Simulation summary

[DFT-PBEsol] tetragonal BeAg₂SnS₄ (No. 121), (100)-oriented surface, 7.9 Å film: specific surface energy = 0.7 J m⁻²
[PET-OMat-S (machine-learned potential)] trigonal Co₂Pt₃Ni (No. 164), (0001)-oriented surface, 12.9 Å film: specific surface energy = 1.2 J m⁻²
[r²SCAN+SOC] rhombohedral BaAgZn₂ (No. 166), (11-20)-oriented surface, 4.5 Å film: specific surface energy = 0.7 J m⁻²
[SevenNet-0 (machine-learned potential)] monoclinic La₂PtSi₂ (No. 12), (010)-oriented surface, 6.4 Å film: specific surface energy = 1.0 J m⁻²